## interstitial O near the interface of amorphous HfO2 on amorphous In3GaZn2O8, 5.1 Å into the amorphous HfO2 from interface 1, bonded to 3 Hf + 1 O at charge +2, bonded to 3 Hf at charge -2
DFT-HSE06 results
remark: one site in one model; includes a wider rearrangement of the stack; the defect moves or rebonds away from this site; this method missed its lab check
0/-2 CTL referenced to the VBM of amorphous In3GaZn2O8: 1.13 eV
(0/-2) charge transition level below the CBM of amorphous In3GaZn2O8: 1.13 eV
0/-2 CTL referenced to the VBM of amorphous HfO2: 1.57 eV
(0/-2) charge transition level below the CBM of amorphous HfO2: 3.98 eV

## substitutional In on an Al site near the amorphous Al2O3/amorphous In3GaZn2O8 interface, layer: amorphous Al2O3, distance from interface 1: 0.3 Å, bonded atoms: 4 O
TASK results
remark: one site in one model; one charge is only metastable; the glass itself may hold the carrier; a charge may be bound only by the small cell; the same calculation in HSE06 missed its lab check
+1/0 CTL referenced to the VBM of amorphous In3GaZn2O8: -0.25 eV